First-principles data

compound & system & method & remark & shortest bond from adsorbate Ni to surface Si [Å] & shortest bond from adsorbate Ni to surface Ni [Å] & shortest bond from adsorbate Cl to surface Ni [Å] & longest Ni-N bond length within the adsorbate [Å] & longest C-N bond length within the adsorbate [Å] & C-C bond length within the adsorbate [Å] \\
\hline
Ni(tmeda)Cl2 adsorbed on Ni/Si-terminated NiSi(111) precovered with 7.8 Ni per nm² & 1.54 nm² cell, tmeda: tetramethylethylenediamine & rev-vdW-DF2 & an adsorbed state may be short-lived; it may split as it lands & 2.31 & 2.71 & 2.23 & 2.27 & 1.49 & 1.51 \\